Computed values

When FePd6Cu (P4/mmm, tetragonal) is calculated with r2SCAN, the unscreened free-carrier plasma energy ħω_p is 5.87 eV, the lowest principal unscreened plasma frequency is 5.71 eV, the −ε′/ε″ (633 nm) is 0.67, the total solar absorptance of an opaque surface is 29 %, the fraction of daylight transmitted by a 10-nm-thick film is 20 % and the spectral extent of optical hyperbolicity is 0.00 eV.
We ran r2SCAN on Ti3IrGa2 (P4/mmm) and found that its unscreened free-carrier plasma energy ħω_p is 4.07 eV, its lowest principal unscreened plasma frequency is 3.50 eV, its lowest plasmon excitation energy is 15.16 eV, its −ε′/ε″ (633 nm) is 0.06, its total solar absorptance of an opaque surface is 41 % and its fraction of daylight transmitted by a 10-nm-thick film is 22 %.
When Pd6CuTe (C2/m, monoclinic) is calculated with r2SCAN, the unscreened free-carrier plasma energy ħω_p is 3.78 eV, the lowest principal unscreened plasma frequency is 3.14 eV, the −ε′/ε″ (633 nm) is 0.47, the total solar absorptance of an opaque surface is 34 %, the fraction of daylight transmitted by a 10-nm-thick film is 24 % and the spectral extent of optical hyperbolicity is 0.00 eV.
When Sc5Ru4Cu (P4/mmm) is calculated with r2SCAN, the unscreened free-carrier plasma energy ħω_p is 5.59 eV, the lowest principal unscreened plasma frequency is 5.41 eV, the lowest plasmon excitation energy is 11.35 eV, the total solar absorptance of an opaque surface is 42 %, the fraction of daylight transmitted by a 10-nm-thick film is 30 % and the spectral extent of optical hyperbolicity is 0.00 eV.
We ran r2SCAN on Ag3Ga3Sn (P63/mmc) and found that its unscreened free-carrier plasma energy ħω_p is 6.18 eV, its lowest principal unscreened plasma frequency is 5.71 eV, its lowest plasmon excitation energy is 10.82 eV, its −ε′/ε″ (633 nm) is 1.3, its total solar absorptance of an opaque surface is 20 % and its fraction of daylight transmitted by a 10-nm-thick film is 18 %.
We ran r2SCAN on YAg8Ga4 (I4/mmm) and found that its unscreened free-carrier plasma energy ħω_p is 5.03 eV, its lowest principal unscreened plasma frequency is 4.59 eV, its lowest plasmon excitation energy is 9.97 eV, its −ε′/ε″ (633 nm) is 0.75, its total solar absorptance of an opaque surface is 30 % and its fraction of daylight transmitted by a 10-nm-thick film is 25 %.
We ran r2SCAN on Mg4NiSn (Immm, orthorhombic) and found that its unscreened free-carrier plasma energy ħω_p is 3.21 eV, its lowest principal unscreened plasma frequency is 2.85 eV, its lowest plasmon excitation energy is 12.29 eV, its −ε′/ε″ (633 nm) is 0.32, its total solar absorptance of an opaque surface is 34 % and its fraction of daylight transmitted by a 10-nm-thick film is 14 %.
When LaMg2Pd4Zn (R-3m, rhombohedral) is calculated with r2SCAN, the unscreened free-carrier plasma energy ħω_p is 4.52 eV, the lowest principal unscreened plasma frequency is 4.47 eV, the lowest plasmon excitation energy is 11.21 eV, the −ε′/ε″ (633 nm) is 1.1, the total solar absorptance of an opaque surface is 31 % and the fraction of daylight transmitted by a 10-nm-thick film is 39 %.
When Ca2Pd2P (Immm, orthorhombic) is calculated with r2SCAN, the unscreened free-carrier plasma energy ħω_p is 3.69 eV, the lowest principal unscreened plasma frequency is 0.34 eV, the lowest plasmon excitation energy is 11.27 eV, the interband transition threshold is 0.40 eV, the total solar absorptance of an opaque surface is 51 % and the fraction of daylight transmitted by a 10-nm-thick film is 27 %.
We ran r2SCAN on BaNiSn2 (R-3m, rhombohedral) and found that its unscreened free-carrier plasma energy ħω_p is 3.99 eV, its lowest principal unscreened plasma frequency is 2.79 eV, its lowest plasmon excitation energy is 11.39 eV, its total solar absorptance of an opaque surface is 54 %, its fraction of daylight transmitted by a 10-nm-thick film is 40 % and its spectral extent of optical hyperbolicity is 0.00 eV.
When Pd6ZnSi (I4/mmm) is calculated with r2SCAN, the unscreened free-carrier plasma energy ħω_p is 5.68 eV, the lowest principal unscreened plasma frequency is 5.63 eV, the −ε′/ε″ (633 nm) is 0.45, the total solar absorptance of an opaque surface is 34 %, the fraction of daylight transmitted by a 10-nm-thick film is 29 % and the spectral extent of optical hyperbolicity is 0.00 eV.
When ScNb2Ru3 (P4/mmm, tetragonal) is calculated with r2SCAN, the unscreened free-carrier plasma energy ħω_p is 4.01 eV, the lowest principal unscreened plasma frequency is 2.56 eV, the lowest plasmon excitation energy is 11.16 eV, the total solar absorptance of an opaque surface is 42 %, the fraction of daylight transmitted by a 10-nm-thick film is 15 % and the spectral extent of optical hyperbolicity is 0.00 eV.
When EuAl2Si2 (P-3m1, trigonal) is calculated with r2SCAN, the unscreened free-carrier plasma energy ħω_p is 2.48 eV, the lowest principal unscreened plasma frequency is 1.56 eV, the lowest plasmon excitation energy is 14.60 eV, the total solar absorptance of an opaque surface is 58 %, the fraction of daylight transmitted by a 10-nm-thick film is 32 % and the spectral extent of optical hyperbolicity is 0.00 eV.
We ran r2SCAN on CaPd6Au6 (Immm, orthorhombic) and found that its unscreened free-carrier plasma energy ħω_p is 4.76 eV, its lowest principal unscreened plasma frequency is 4.70 eV, its −ε′/ε″ (633 nm) is 0.36, its total solar absorptance of an opaque surface is 36 %, its fraction of daylight transmitted by a 10-nm-thick film is 31 % and its spectral extent of optical hyperbolicity is 0.00 eV.
We ran r2SCAN on Cu2Au2Zn (C2/m, monoclinic) and found that its unscreened free-carrier plasma energy ħω_p is 8.65 eV, its lowest principal unscreened plasma frequency is 8.58 eV, its −ε′/ε″ (633 nm) is 3.0, its total solar absorptance of an opaque surface is 20 %, its fraction of daylight transmitted by a 10-nm-thick film is 48 % and its spectral extent of optical hyperbolicity is 0.00 eV.
When Y2SnSi (P2_1/m, monoclinic) is calculated with r2SCAN, the unscreened free-carrier plasma energy ħω_p is 3.49 eV, the lowest principal unscreened plasma frequency is 1.64 eV, the lowest plasmon excitation energy is 14.26 eV, the total solar absorptance of an opaque surface is 52 %, the fraction of daylight transmitted by a 10-nm-thick film is 30 % and the spectral extent of optical hyperbolicity is 0.26 eV.
We ran r2SCAN+rVV10 on La3Bi2Te (Immm, orthorhombic) and found that its unscreened free-carrier plasma energy ħω_p is 3.31 eV, its lowest principal unscreened plasma frequency is 3.25 eV, its lowest plasmon excitation energy is 0.96 eV, its photon-energy span of the clear window above the plasmon is 0.35 eV, its total solar absorptance of an opaque surface is 64 % and its fraction of daylight transmitted by a 10-nm-thick film is 40 %.
We ran r2SCAN on L12 TaIr3 (Pm-3m, cubic) and found that its unscreened free-carrier plasma energy ħω_p is 5.38 eV, its lowest plasmon excitation energy is 9.22 eV, its total solar absorptance of an opaque surface is 43 %, its fraction of daylight transmitted by a 10-nm-thick film is 11 % and its mean imaginary dielectric constant ε₂ due to interband transitions at wavelengths of 800 to 2500 nm is 23.
When Ir5Sn6Bi (I4mm, tetragonal) is calculated with r2SCAN, the unscreened free-carrier plasma energy ħω_p is 1.62 eV, the lowest principal unscreened plasma frequency is 1.48 eV, the lowest plasmon excitation energy is 17.42 eV, the total solar absorptance of an opaque surface is 48 %, the fraction of daylight transmitted by a 10-nm-thick film is 22 % and the spectral extent of optical hyperbolicity is 0.00 eV.
When Au8In2Al3 (Cmmm, orthorhombic) is calculated with r2SCAN, the unscreened free-carrier plasma energy ħω_p is 6.39 eV, the lowest principal unscreened plasma frequency is 6.04 eV, the −ε′/ε″ (633 nm) is 1.4, the total solar absorptance of an opaque surface is 18 %, the fraction of daylight transmitted by a 10-nm-thick film is 22 % and the spectral extent of optical hyperbolicity is 0.00 eV.
We ran r2SCAN on YNiAs2 (P4/nmm, tetragonal) and found that its unscreened free-carrier plasma energy ħω_p is 4.26 eV, its lowest principal unscreened plasma frequency is 2.65 eV, its lowest plasmon excitation energy is 17.30 eV, its −ε′/ε″ (633 nm) is 0.43, its total solar absorptance of an opaque surface is 39 % and its fraction of daylight transmitted by a 10-nm-thick film is 40 %.
We ran r2SCAN on Ba3YB24 (P4/mmm, tetragonal) and found that its unscreened free-carrier plasma energy ħω_p is 2.71 eV, its lowest principal unscreened plasma frequency is 1.54 eV, its lowest plasmon excitation energy is 1.11 eV, its photon-energy span of the clear window above the plasmon is 0.99 eV, its total solar absorptance of an opaque surface is 69 % and its fraction of daylight transmitted by a 10-nm-thick film is 69 %.
We ran r2SCAN on CaCo2Ga2 (I4/mmm) and found that its unscreened free-carrier plasma energy ħω_p is 1.74 eV, its lowest principal unscreened plasma frequency is 0.77 eV, its lowest plasmon excitation energy is 13.97 eV, its −ε′/ε″ (633 nm) is 0.13, its total solar absorptance of an opaque surface is 42 % and its fraction of daylight transmitted by a 10-nm-thick film is 25 %.
When ScNi4Cd (F-43m, cubic) is calculated with r2SCAN, the unscreened free-carrier plasma energy ħω_p is 3.84 eV, the lowest plasmon excitation energy is 7.97 eV, the −ε′/ε″ (633 nm) is 0.73, the total solar absorptance of an opaque surface is 36 %, the fraction of daylight transmitted by a 10-nm-thick film is 31 % and the mean imaginary dielectric constant ε₂ due to interband transitions at wavelengths of 800 to 2500 nm is 57.